Calculated properties

HSE06 hybrid DFT gives hafnium incorporated on the titanium sublattice (HfTi) (14-fold site) in Ti6BSb2 (P-62m) (1-in-18 replacement) a density of states within about 0.4 eV of the Fermi level of 0.323 states/eV per atom. r2SCAN meta-GGA predicts that a neutral tin-on-silver antisite defect (SnAg) (next to 4 Ag, 4 Au and 4 Sn) in Au3Ag4Sn2 (C2/m) (supercell of 36 atoms) has a density of states within about 0.4 eV of the Fermi level of 0.296 states/eV per atom. OFR2 predicts that CaB2NbO6 (R-3) has a density of states within about 0.4 eV of the Fermi level of 0.691 states/eV per atom. optPBE-vdW gives copper incorporated on the iridium sublattice (CuIr) in MgIrGe (P4/nmm) (1-in-8 replacement) a density of states within about 0.4 eV of the Fermi level of 0.437 states/eV per atom. r2SCAN meta-GGA predicts that niobium incorporated on the titanium sublattice (NbTi) (3-fold site) in Ti3C2Si MAX phase (1-in-24 replacement) has a density of states within about 0.4 eV of the Fermi level of 0.301 states/eV per atom. HISS gives TiRh6Al5 (Cmmm) a density of states within about 0.4 eV of the Fermi level of 0.334 states/eV per atom. HSE06 hybrid DFT predicts that Ta3Si5C8 (P3m1) has a density of states within about 0.4 eV of the Fermi level of 0.223 states/eV per atom. DFT (PBEsol) predicts that TiVPt6 (P4/mmm) has a density of states within about 0.4 eV of the Fermi level of 0.853 states/eV per atom, a spin polarisation near the Fermi level of 55.21 % and a largest spin moment on one atom of 1.385 μB. DFT (PBEsol) gives the neutral carbon interstitial (C_i) in Mo12PtSi3 (Pmmm) (supercell of 32 atoms) a density of states within about 0.4 eV of the Fermi level of 0.511 states/eV per atom. r²SCAN+rVV10 predicts that HfZr2Au2NiAl3 (Amm2) has a density of states within about 0.4 eV of the Fermi level of 0.406 states/eV per atom. HSE06 hybrid DFT predicts that Zr substituting for Sc (next to 6 Ga, 2 Mn and 6 Sc) in Sc6MnGa5 (Immm) (1 in 12) has a density of states within about 0.4 eV of the Fermi level of 0.275 states/eV per atom. r²SCAN+SOC predicts that Zr2Si (dizirconium silicide) (I4/mcm) has a density of states within about 0.4 eV of the Fermi level of 0.522 states/eV per atom. DFT (PBEsol) gives Ti3AlC (C2/m) a density of states within about 0.4 eV of the Fermi level of 0.666 states/eV per atom. r2SCAN meta-GGA gives the neutral oxygen interstitial (O_i) in Zr4N3 (I4/mmm) (supercell of 35 atoms) a density of states within about 0.4 eV of the Fermi level of 0.417 states/eV per atom. HSE12s gives germanium incorporated on the carbon sublattice (GeC) in HfTa2AlC2 (P63/mmc) (1-in-16 replacement) a density of states within about 0.4 eV of the Fermi level of 0.241 states/eV per atom. DFT-LDA predicts that a neutral indium-site vacancy (VIn) in CaMgIn (I4/mmm) (supercell of 30 atoms) has a density of states within about 0.4 eV of the Fermi level of 0.637 states/eV per atom. r2SCAN meta-GGA gives a neutral nickel-site vacancy (v_Ni) in V3Ni4Si4 (Immm) (supercell of 33 atoms) a density of states within about 0.4 eV of the Fermi level of 0.782 states/eV per atom. r2SCAN meta-GGA gives Pd7SnPb7 (Pm) a density of states within about 0.4 eV of the Fermi level of 0.463 states/eV per atom and an energy of mixing from Pd7Sn8 and Pd7Pb8 in the P2/m structure of 9.346 meV/atom. r²SCAN+D3(BJ)+SOC predicts that LuLi5 (C2/m) has a density of states within about 0.4 eV of the Fermi level of 0.608 states/eV per atom. r2SCAN meta-GGA gives tungsten incorporated on the titanium sublattice (WTi) (site 3 of 3) in Zr2Ti5N7 (I4/mmm) (x_W = 10%) a density of states within about 0.4 eV of the Fermi level of 0.395 states/eV per atom. HSE06 hybrid DFT predicts that La6PdPt3Ge4 (C2) has a density of states within about 0.4 eV of the Fermi level of 0.573 states/eV per atom and an energy of mixing from La3Pd2Ge2 and La3Pt2Ge2 in the Immm structure of 1.324 meV/atom. r2SCAN meta-GGA gives a substitutional platinum impurity (PtTi) in α-titanium (1-in-36 replacement) a density of states within about 0.4 eV of the Fermi level of 1.173 states/eV per atom. r²SCAN+SOC gives Sr3TaGa2O9 (P-3m1) a density of states within about 0.4 eV of the Fermi level of 0.442 states/eV per atom. HSE06 hybrid DFT predicts that a neutral tin-site vacancy (VSn) (site 3 of 6) in CoAu2Cu3Sn6 (P3m1) (supercell of 36 atoms) has a density of states within about 0.4 eV of the Fermi level of 0.339 states/eV per atom.